Simulation summary

rev-vdW-DF2 run on SiH4* → SiH3* + H* on NbSi2(10-12), Si-terminated, 7.8 CH3 nm⁻² precoverage, surface cell area 1.53 nm² (remark: the surface itself rearranges; the layer rearranges into a higher form than its reference, and a lower one may exist; may include a further rebuilding of the surface) finished: length of the breaking Si-H bond in the transition state = 2.11 Å, absolute value of the transition-state imaginary frequency, frozen slab = 352 cm-1, total net Bader charge of the adsorbed species in the TS geometry = -0.65 e, E_ZPE(TS) − E_ZPE(IS) = -0.04 eV
rev-vdW-DF2 run on SiH4* → SiH3* + H* on TaSi2(10-12), Si-terminated, 7.9 CH3O nm⁻² precoverage, surface cell area 1.53 nm² (remark: the layer has a lower arrangement that the search missed; the surface itself rearranges; counts from the reactant's rearranged layer; the top may be too high, as its layer is in a higher form than the reactant's; the search may have missed a lower arrangement of the layer; may include a further rebuilding of the surface) finished: length of the breaking Si-H bond in the transition state = 2.19 Å, absolute value of the transition-state imaginary frequency, frozen slab = 311 cm-1, total net Bader charge of the adsorbed species in the TS geometry = -0.83 e, E_ZPE(TS) − E_ZPE(IS) = -0.03 eV
rev-vdW-DF2 run on SiHCl(ads) → SiCl(ads) + H(ads) on C54-TiSi2(131) (Si/Ti termination, a < b < c) (remark: further bonds break past the saddle) finished: length of the breaking Si-H bond in the transition state = 2.22 Å, absolute value of the transition-state imaginary frequency, frozen slab = 518 cm-1, total net Bader charge of the adsorbed species in the TS geometry = -0.76 e, E_ZPE(TS) − E_ZPE(IS) = -0.06 eV
rev-vdW-DF2 run on cleavage of SiH3CH3* into SiH2CH3* and H* on CsCl-structured RuSi(110) with Ru/Si termination and 13.4 preadsorbed O per nm², surface cell area 0.97 nm² (remark: the layer has a lower arrangement that the search missed; the surface itself rearranges; counts from the reactant's rearranged layer; the top may be too high, as its layer is in a higher form than the reactant's; may include a further rebuilding of the surface; the barrier may be too low, as DFT didn't follow the whole path) finished: length of the breaking Si-H bond in the transition state = 1.79 Å, absolute value of the transition-state imaginary frequency, frozen slab = 125 cm-1, total net Bader charge of the adsorbed species in the TS geometry = 0.16 e, E_ZPE(TS) − E_ZPE(IS) = -0.01 eV